## cubic CaCu3O4 [Pm-3n, no. 223]
r2SCAN+U, at 300 K with vibrations results
V(300 K) from r2SCAN+U including phonons: 10.85 Å^3/atom